First-principles data

Within HSE03, the (10-10) surface of Fe-Pt compound FePt5 [P-62m, no. 189] (t_film = 16.5 Å) is found to have a calculated E_g of 0.00 eV.

Within HSEsol, the (010) surface of LaSeO3F [P-1] (13.4 Å film) is found to have a calculated E_g of 5.33 eV.

The (010) surface of manganese iron germanide (MnFeGe) [Pmmn, no. 59] (t_film = 7.5 Å) was studied in DFT (LDA), where its calculated E_g equals 0.00 eV.

the Fe-Co-Pt-Ni compound Fe3CoPtNi5 [Pm, no. 6] was studied in DFT-r2SCAN, where its calculated E_g equals 0.00 eV.

Within DFT-r2SCAN, the (100) surface of Mg-Ag compound Mg4Ag3 [I4/mmm, no. 139] (t_film = 6.6 Å) is found to have a calculated E_g of 0.00 eV.

Within DFT-HSE06, the (010) surface of lutetium oxide (LuO2) [C2/m, no. 12] (t_film = 3.6 Å) is found to have a calculated E_g of 3.98 eV.

Within DFT-PBEsol, the (110) surface of Sc-Ag compound ScAg4 [I4/m, no. 87] (t_film = 9.2 Å) is found to have a calculated E_g of 0.00 eV.

Within DFT-PBEsol, the (100) surface of Fe-Co-Ga compound FeCoGa [I4mm, no. 107] (t_film = 4.3 Å) is found to have a calculated E_g of 0.00 eV.